Simulation summary

BaTiN2 (Cmce) | r2SCAN+rVV10 | enthalpy of formation -1.6 eV/atom